Ca3Pt6PdB2 (C2/m) by DFT-r2SCAN => a-axis length 9.518 angstrom, lattice constant b 5.492 angstrom, unit-cell edge length c 8.217 angstrom
Mg2HgS3 (Fdd2) by DFT-PBEsol => calculated largest spacing between adjacent energy levels near the Fermi level 1.714 eV, calculated E_gap (HOMO-LUMO) 1.714 eV
PbSnS2 (P2_1/c), free-standing 2D crystal, layer count 1 by DFT-r2SCAN => conduction band minimum below the vacuum level 2.7 eV
CaPt3PdB (P6/mmm), neutral platinum antisite on the palladium site, 36-site supercell, all Δμ = 0 relative to the elemental phases by PET-OMAD-S (machine-learned potential) => E_form 0.1 eV
K2Cu2SiC3 (I4mm) by DFT-r2SCAN => E_form 0.4 eV per atom
PbSnSSe (Pm) by rVV10 => conduction-band effective mass 0.18 mₑ
Ga2Al3As3Sb2(100) surface (Imm2), 8.3 Å thin film by DFT (LDA) => calculated smallest direct gap 0.801 eV
NbFeGe(100) surface (Pnma), 12.5 Å thin film by DFT (LDA) => WF 5.1 eV
In3LaY2Ga3 (Amm2) by BEEF-vdW => E_form -0.5 eV per atom
Ba2Au3Si (Pmm2), neutral vacant barium site (next to 8 Au and 4 Si), 24-site supercell, all Δμ = 0 relative to the elemental phases by DFT-HSE06 (remark: doubtful: it includes the strain energy of another functional's geometry) => E_form 3.2 eV
Co2AlSi2 (P-3m1), chromium replacing aluminum, site fraction 1/6 by DFT-PBEsol => density of electronic states g(E) within roughly 0.4 eV on either side of the Fermi level 0.427 states/eV per atom, spin polarization around the Fermi energy 23.31 %, total magnetization of the cell 1.232 Bohr magnetons, largest on-site spin moment 1.348 Bohr magnetons
Ti4CuSi4 (C2/m), (010) surface, 7.2 Å film by DFT-HSE06 (remark: doubtful: it includes the strain energy of another functional's geometry) => specific surface energy 2.6 J m⁻²
IrN2 (P21/c), Nb substituting for Ir, 4.17% Nb by DFT-HSE06 => calculated largest spacing between adjacent energy levels near the Fermi level 1.042 eV, calculated E_gap (HOMO-LUMO) 1.042 eV
CaS2C2O6F6 (R-3), free-standing 2D crystal, 2 monolayers by HSEsol => ionization potential (IP) 9.4 eV
InAl3As2Sb2(11-20) surface (P3m1), 6.4 Å thin film by DFT-PBEsol => conduction band minimum below the vacuum level 4.5 eV
Fr2N2Br (C2/m) by DFT-PBEsol (remark: without LO-TO splitting) => top zone-centre optical mode 1955 1/cm
MgVRu2(110) surface (P4/mmm), 8.4 Å thin film by optB88-vdW => calculated E_gap 0.0 eV
YMoN3(001) surface (C2/c), 5.8 Å thin film by N12 => ionization potential (IP) 5.0 eV
Sr2MgBi2 (Cmc21), (110) surface, 14.1 Å film by DFT-HSE06 => specific surface energy 0.7 J m⁻²
WMo2AlN4 (P3m1) by DFT-PBEsol => calculated E_gap 0.0 eV
CsAuClF2 (C2/m) by r2SCAN+SOC (remark: doubtful) => conduction-band effective mass 6.55 mₑ
Ta2WC3 (I4/mmm) by DFT-PBEsol => E_form -0.4 eV per atom
ScNi4Ga (F-43m), neutral vacant gallium site, 24 atoms per supercell by DFT-HSE06 => density of electronic states g(E) within roughly 0.4 eV on either side of the Fermi level 0.517 states/eV per atom
Ge13Si (R3) by PET-OMAD-S (machine-learned potential) => Voigt–Reuss–Hill shear modulus 40.51 GPa, VRH Young's modulus 100.9 GPa, elastic tensor component C11 125.9 GPa, elastic tensor component C12 39.63 GPa, elastic tensor component C13 32.34 GPa, elastic tensor component C33 133.3 GPa
SnZnTe2, sheet by DFT-r2SCAN (remark: doubtful) => ionization potential (IP) 5.9 eV
CdZn2S2Te (P3m1) by r2SCAN+D3(BJ) => E_form -0.7 eV per atom
LiSrBi(100) surface (P4/nmm), 4.8 Å thin film by DFT-r2SCAN => conduction band minimum below the vacuum level 2.3 eV
Si7Ge4Sn3 (Cm), neutral Si vacancy (site 3 of 7), 42-atom cell, from the pure elements by DFT-PBEsol (remark: doubtful) => E_form 1.3 eV
HfRu2Si2(100) surface (I4/mmm), 4.0 Å thin film by WC => density of electronic states g(E) within roughly 0.2 eV on either side of the Fermi level 0.981 states/eV per atom
ScPtGe (Pnma), (001) surface, 14.8 Å film by DFT-r2SCAN => mean NN distance 2.585 angstrom, height difference between the highest and lowest nuclei in the film 13.49 angstrom, minimum interatomic distance 2.460 angstrom
Zr2TiPdTe8 (Pm) by r2SCAN+rVV10 => average spacing between adjacent layers 6.613 angstrom
Bi2Sb2S3Se3 (Pmc2_1) by HISS => calculated smallest direct gap 1.786 eV, harmonic average of the effective mass of holes over crystal directions 0.703 mₑ